First-principles data

- Ti2VSi2C5 [#156]: HSE06 hybrid DFT lowest Γ-point phonon frequency excluding acoustic modes (imaginary reported as negative) 75.88 cm-1
- WSi [P213], +4.5% uniaxial strain along [111]: DFT (PBEsol) average volume per atom 14.6 Å3/atom
- In3Ti5 [#65], cell parameters taken from Ti5Mg3: DFT (PBEsol) density of states within about 0.2 eV of the Fermi energy 1.150 states/eV per atom, G_VRH 53.55 GPa, Young's modulus (Voigt–Reuss–Hill average) 138.6 GPa, ν (Hill average) 0.294, longitudinal wave speed c_L in a polycrystal 5.218 km/s, shear sound speed (polycrystalline) 2.817 km/s
- CaSiBr6 [#148]: EV93 (remark: doubtful) reciprocal of the direction-averaged inverse hole effective mass 4.052 m₀
- C8H16N2O8S2 [#2], at p = 6 GPa: r2SCAN+D3(BJ) lowest Γ-point phonon frequency excluding acoustic modes (imaginary reported as negative) 62.25 cm-1
- Al2Mo3 [#127]: DFT (PBEsol) density of states within about 0.2 eV of the Fermi energy 0.835 states/eV per atom
- Pt2Cu3Fe4 [#44]: MACE-MPA-0 (machine-learned potential) bulk modulus K 166 GPa
- C6H10Br2HgN2S4 [#2], at p = 3 GPa: HSE06+D3 calculated smallest direct gap 3.986 eV
- IBr3 [P-1], at 3 GPa: r2SCAN+D3(BJ) reciprocal of the direction-averaged inverse hole effective mass 1.660 m₀
- TaGe [#194]: r2SCAN meta-GGA D_calc 9.673 g/cc, mean nearest-neighbour (NN) spacing 2.544 Å, cell length a 4.445 Å, c-axis lattice parameter 5.087 Å, average distance from the Ta site to its 4 nearest neighbors 2.555 Å
- SrPb4Te5 [#166], +0.8% biaxial strain parallel to (0001): r2SCAN meta-GGA ε_⊥ (normal to the (0001) plane) -0.798 %
- Au8Ni [#139], under uniaxial strain of -1% in the [100] direction: PET-OMat-S (machine-learned potential) average volume per atom 17.2 Å3/atom
- GeC [P3m1], -2% biaxial strain in the (0001) plane: rev-vdW-DF2 density of states within about 0.2 eV of the Fermi energy 0.185 states/eV per atom, ΔE vs. the undeformed cell 9.800 meV atom⁻¹, average in-plane stress (tensile positive) -6.444 GPa
- Al2Cu [#139]: PET-OMat-S (machine-learned potential) formation enthalpy -0.10 eV atom⁻¹ [expt.: Al2Cu (I4/mcm): formation enthalpy -9.75 kcal/mol (298 K)]
- Ti3Mo5 [Imm2]: HISS density of states within about 0.2 eV of the Fermi energy 0.760 states/eV per atom
- CuV3N [#221], cell parameters taken from Co3CuN: DFT-LDA ν (Hill average) 0.339, longitudinal wave speed c_L in a polycrystal 9.291 km/s, shear sound speed (polycrystalline) 4.585 km/s, Debye temperature Θ_D from the average sound velocity 722.8 K
- La4FeCuCo2Ge8 [Cm], -4.5% biaxial strain in the (001) plane: HSE06 hybrid DFT calculated band-gap energy 0.00 eV
- GaRhGd [#189]: PET-OMat-S (machine-learned potential) formation enthalpy -0.84 eV atom⁻¹
- VHfS2Se2 [#164]: rVV10 density of states within about 0.2 eV of the Fermi energy 0.317 states/eV per atom, spin polarization P close to the Fermi level 73.96 %, G_VRH 23.54 GPa, Young's modulus (Voigt–Reuss–Hill average) 58.69 GPa, elastic stiffness coefficient c11 115.4 GPa, elastic stiffness coefficient c12 32.04 GPa
- ZrSiO4 [#166]: DFT (PBEsol) calculated smallest direct gap 1.504 eV
- AlScYLaO6 [#146], under uniaxial strain of -0.5% in the [11-20] direction: DFT-LDA average volume per atom 11.9 Å3/atom
- AlCoSc3 [#194]: DFT (PBEsol) average volume per atom 19.5 Å3/atom
- COS [#160]: r2SCAN+D3(BJ) average volume per atom 20.8 Å3/atom
- 1T-VS2, at p = 4.5 GPa: vdW-DF-cx density of states within about 0.2 eV of the Fermi energy 0.692 states/eV per atom, mean carrier speed at the Fermi energy 3.372 10⁵ m/s